{"formula": "pristine Cu(111)", "case": "surface Cu atom (bonded to H and 9 Cu, and to Si of the adsorbate; 0.1 Å above the adsorbate-free surface's top heavy atom) beside reacted SiH2Br2 (split into BrH2Si (on Cu) and Br (on Cu)), surface coverage 1.14 nm⁻²", "xc": "r²SCAN ΔSCF on r²SCAN+rVV10 geometries", "remark": "its lab check passed, but had no case like this; other products may be lower", "BE(Cu 2p3/2) relative to the Fermi edge with single-line experimental calibration [eV]": 933.03, "copper 2p3/2 core-electron binding energy shift (ΔCEBE) from the same level in the substrate [eV]": 0.23, "initial-state Cu 2p3/2 chemical shift referenced to the substrate signal [eV]": 0.28, "relaxation contribution to the Cu 2p3/2 chemical shift with respect to the substrate peak [eV]": -0.05}